Simulation summary

cubic GaP in F-43m, under (111)[-1-12] shear, all other stress components relaxed by r²SCAN -> d(Ga–P) of the most stretched bond at shear strain γ = 0% 2.361 Å, d(Ga–P) of the most stretched bond at shear strain γ = 1.4% 2.361 Å, d(Ga–P) of the most stretched bond at shear strain γ = 3.5% 2.362 Å, d(Ga–P) of the most stretched bond at shear strain γ = 7% 2.367 Å, d(Ga–P) of the most stretched bond at shear strain γ = 10.5% 2.375 Å, d(Ga–P) of the most stretched bond at shear strain γ = 14% 2.386 Å